First-principles data

Ni3S2 (R32) by r²SCAN → rms displacement at 298 K (Ni, c) 0.072 Å, rms displacement at 298 K (Ni, perpendicular to c) 0.074 Å, rms displacement at 298 K (S, c) 0.071 Å, rms displacement at 298 K (S, perpendicular to c) 0.070 Å
MgCdS2 (Pna21) by r²SCAN → rms displacement at 298 K (S, a) 0.111 Å, rms displacement at 298 K (S, b) 0.110 Å, rms displacement at 298 K (S, c) 0.114 Å
Ca5SnSe6 (C2/m, monoclinic) by r2SCAN+rVV10 → rms displacement at 298 K (Ca, a) 0.100 Å, rms displacement at 298 K (Ca, b) 0.100 Å, rms displacement at 298 K (Ca, c) 0.100 Å, rms displacement at 298 K (Sn, a) 0.109 Å, rms displacement at 298 K (Sn, b) 0.110 Å, rms displacement at 298 K (Sn, c) 0.109 Å
α-Sr2Cu(BO3)2 by r²SCAN → rms displacement at 298 K (Sr, a) 0.097 Å, rms displacement at 298 K (Sr, b) 0.083 Å, rms displacement at 298 K (Sr, c) 0.088 Å, rms displacement at 298 K (Cu, a) 0.090 Å, rms displacement at 298 K (Cu, b) 0.073 Å, rms displacement at 298 K (Cu, c) 0.079 Å
TiP-type zirconium monoarsenide (P6_3/mmc, hexagonal) by r²SCAN → rms displacement at 298 K (Zr, c) 0.064 Å, rms displacement at 298 K (Zr, perpendicular to c) 0.074 Å, rms displacement at 298 K (As, c) 0.068 Å, rms displacement at 298 K (As, perpendicular to c) 0.068 Å
WCl4 (tungsten tetrachloride) (P-1, triclinic) by r2SCAN+U+rVV10 → rms displacement at 298 K (W, a) 0.122 Å, rms displacement at 298 K (W, b) 0.121 Å, rms displacement at 298 K (W, c) 0.122 Å, rms displacement at 298 K (Cl, a) 0.148 Å, rms displacement at 298 K (Cl, b) 0.150 Å, rms displacement at 298 K (Cl, c) 0.147 Å
Ag2CdSiSe3S (Cm, monoclinic) by r2SCAN+rVV10 → rms displacement at 298 K (Si, a) 0.115 Å, rms displacement at 298 K (Si, b) 0.108 Å, rms displacement at 298 K (Si, c) 0.119 Å, rms displacement at 298 K (Se, a) 0.173 Å, rms displacement at 298 K (Se, b) 0.154 Å, rms displacement at 298 K (Se, c) 0.157 Å
CrMoSe2S2 (P-6m2, hexagonal) by r2SCAN+rVV10 → rms displacement at 298 K (S, c) 0.083 Å, rms displacement at 298 K (S, perpendicular to c) 0.075 Å